an SnS-type monolayer of SnGeSe2 (Ge and Se above, Sn and Se below), in a form that is relaxed from a start with the two planes slid opposite ways, and the metals close together between the chalcogens, on the polar form's lattice / DFT-LDA (remark: not checked against measurements) / relative energy (polar phase set to zero): 169.49 meV per 4-atom cell
two-dimensional GeSe monolayer with the SnS-type lattice, at -4% biaxial strain, in a form that is relaxed from a start with the two planes slid opposite ways, and the metals close together between the chalcogens, on the polar form's lattice / r2SCAN+rVV10 (remark: not checked against measurements; the gap closes away from the polar form, so it's sensitive to the k-mesh) / relative energy (polar phase set to zero): -124.65 meV per 4-atom cell
single layer Pb$_2$SSe of SnS type (upper: Pb and S, lower: Pb and Se), nonpolar reference, at the polar phase's lattice / HSE06 on r2SCAN+rVV10 geometries (remark: not checked against measurements) / relative energy (polar phase set to zero): 4.63 meV per 4-atom cell